Calculated properties

aqueous equilibrium [Ce(H2O)9]⁴⁺ + C2H4O7P2⁴⁻ ⇌ [Ce(C2H5O7P2)(OH)(H2O)4] + 4 H2O, ligand, in any protonation state: 1-hydroxyethane-1,1-diphosphonate / ωB97M-V/SMD//B3LYP-D4 with 12 explicit outer waters (remark: this method missed its lab check; the method's mean absolute error on like measurements is 2.5 log units) / log10 of the binding constant at 25 °C: 29.3 / standard Gibbs energy of reaction at 25 °C: -167.2 kJ/mol
the reaction CH3OH* → CH3O* + H* on Ru(0001) precovered with 1.9 (MeCp) per nm², 1.59 nm² cell / harmonic transition-state theory on rev-vdW-DF2 (remark: this method missed its lab check on clean surfaces' barriers; any barrier to entering the layer is left out) / log10 of the reaction probability per collision from the gas (300 °C, if the layer doesn't block it): -2.2
Ru1 Si1 (space group No. 221), W diffusing by the vacancy mechanism, substitutional on the Ru site, paired with a Ru vacancy, chemical potentials limited by the elemental phases or spontaneous vacancy formation, competing compounds neglected / RPBE on r2SCAN geometries (remark: the same calculation in r2SCAN missed its lab check; may not be converged with the cell's size; diffusion in real samples may be far faster) / activation energy of diffusion with equilibrium vacancies (Ru-rich): 4.58 eV / activation energy of diffusion with equilibrium vacancies (Si-rich): 4.11 eV
(111)-oriented polar orthorhombic Hf0.5Zr0.5O2 (space group Pca2_1) between short-circuited (0001)-oriented ruthenium electrodes, 6 cation planes thick, ordered alloy, hcp Ru strained to fit the film, abrupt single-domain model, polarization counted from cubic fluorite, with Ta in place of the metal of the electrode's first plane at its top interface / PBEsol on r2SCAN+rVV10 geometries (remark: not checked against measurements; an electrode reconstructed; such voltages were far off in lab checks, mostly with the wrong sign) / built-in voltage (top electron barrier minus bottom, at zero displacement field): -0.56 V
reaction Rh(C2H4)(Cp)* → Rh(C2H4)* + (Cp)* on Rh(100) / harmonic transition-state theory on rev-vdW-DF2 (remark: this method missed its lab check on barriers; a bond is so stretched that an adsorbate may be little more than its pieces; a pose with a barely broken bond is lower; the barrier may be far too high, as the path may not begin at the reactant's lowest pose) / log10 of the forward rate constant in s⁻¹ (200 °C): 4.8 / log10 of the forward rate constant in s⁻¹ (300 °C): 6.4 / log10 of the forward rate constant in s⁻¹ (400 °C): 7.4
Al1 C1 Ti2 (space group No. 194), Na diffusing by the vacancy mechanism, substitutional on the Al site, paired with V_Al / PBEsol on r2SCAN geometries (remark: the same calculation in r2SCAN missed its lab check; a structure wasn't relaxed in its final electronic state; diffusion in real samples may be far faster) / activation energy of diffusion with equilibrium vacancies (against bulk Al): 3.73 eV
rutile GeO2, Ge-site Y, charge +1, spin 1, about C2v symmetry, nucleus: O with 3 Ge at 1.87 to 1.92 Å, 2.55 Å from the atom with the most spin, mean of 4 alike / DD-PBE0 on HSE06 geometries / isotropic ¹⁷O hyperfine coupling a: -1.52 MHz / axial ¹⁷O hyperfine coupling b (A∥ = a + 2b): -2.88 MHz / quadrupole coupling eQVzz/h of ¹⁷O: 7.55 MHz / net spin on the atom (in its Voronoi cell): 0.028 electrons
alpha-quartz SiO2, N–Hf defect pair (N(O)–Hf(Si)), charge +2, spin 1/2, about C1 symmetry, nucleus: O with 1 Si at 1.63 Å and 1 Hf at 1.91 Å, 2.74 Å from the atom with the most spin / HSE06 / net p spin on the atom (in its PAW sphere): 0.016 electrons
HfSiO4 with an amorphous structure, reaction Si-O + HBr → Si-Br + H-O of one molecule with one Si-O bond, at a single typical bond 1.63 Å long, where the attacked silicon has 4 Si–O bonds and the leaving oxygen has 1 O–Si and 1 O–Hf bonds 137° apart / rev-vdW-DF2 on r2SCAN+rVV10 geometries (remark: the same calculation in r2SCAN+rVV10 missed its lab check on reaction energies; a learned potential made the glass; other bonds change too; the search is unsure in glasses with a metal; the molecule splits at another bond first) / reaction energy (from the free gas and the empty glass, negative if favourable): 1.10 eV
unfunctionalized MgO(100), ordered monolayer of the phosphonic acid C6H7O3P (R-PO(OH)2 → RPO3H* + H*, R = phenyl, H* on a surface anion), 4.55 molecules per square nanometre, with 2 in the computational cell / r2SCAN+rVV10 on rev-vdW-DF2 geometries (remark: this kind of calculation missed its lab check; such changes were mostly too negative; protons moved, so the layer isn't quite the equation's product; the molecules pull a cation off the surface, and may etch it) / change in work function on coating (the step in the vacuum level, with no band bending): -0.75 eV
Si (Fd-3m) with Be on 1.56% of the Si sites (7.7×10²⁰ cm⁻³), periodic array of neutral dopants, at the undoped r2SCAN lattice / r2SCAN / mean linear lattice strain if the cell were freed: -0.174 % / linear lattice strain per dopant density: -2.24 Å³
amorphous mixed oxide of indium, gallium and zinc in the atomic proportions 2:3:1, O atom (bonded to 1 In, 1 Ga and 1 Zn; 2.72 Å from the defect) at interstitial H (charge -1; as a hydroxyl; nearest metals Ga at 2.5 Å, In at 2.7 Å, Ga at 2.9 Å, In at 2.9 Å and Ga at 3.1 Å) / LAK on r2SCAN geometries (remark: such values missed their lab check; a learned potential made the glass; metals trap two of the electrons, and in HSE06 such forms are almost never as stable as charge +1) / quadrupole coupling C_Q of ¹⁷O: 3.92 MHz
Al1 Rh1 (space group No. 221), Ni diffusing by the vacancy mechanism, substitutional on the Al site, paired with V_Al / r2SCAN (remark: not checked against measurements) / solute-vacancy binding energy (positive if they attract): -0.15 eV
Sn diffusion along the Si-terminated 3C-SiC(111)/Rh(111) coincidence interface, periodic interface cell with 4:3 surface cells, 30° between the lattices, SiC strain 0.7% × 0.7% / PBEsol (remark: the same calculation in r2SCAN missed its lab check; an idealized interface) / migration barrier of the pair of substitutional Sn and a vacancy on Rh sites (along [-101]): 1.93 eV / migration barrier of the pair of substitutional Sn and a vacancy on Rh sites (along [1-21]): 1.93 eV
dissociation of adsorbed SiI3N(CH3)2 into SiI2N(CH3)2* and I* on Si-terminated Mo5Si3(110) / harmonic transition-state theory on RPBE//rev-vdW-DF2 (remark: no saddle was found on the path; the reactant is unbound in this method, so this means little) / log10 of the forward rate constant in s⁻¹ (200 °C): 12.9 / log10 of the forward rate constant in s⁻¹ (300 °C): 13.1 / log10 of the forward rate constant in s⁻¹ (400 °C): 13.1
wurtzite ZnO with Mn on 25% of the cation sites, stress-free, one quasi-random Zn36Mn12O48 cell, uniform polarization reversal through the layered hexagonal structure / r2SCAN+rVV10 (remark: an electronic state is unsure) / volume per cation site (at the transition state): 23.12 Å³ / c/a ratio (at the transition state): 1.301